r2SCAN+D3(BJ)-ATM predicts that ZrTa3C4 (space group Pm-3m) has a density of states within about 0.4 eV of the Fermi level of 0.284 states/eV per atom, a shear modulus (Hill average) of 232.1 GPa, a Young's modulus (Hill average) of 559.6 GPa, an energy of mixing from ZrC and TaC in the Fm-3m structure of -3.783 meV/atom, a Poisson's ratio (Hill average) of 0.205 and a longitudinal speed of sound in a polycrystal of 7.116 km/s.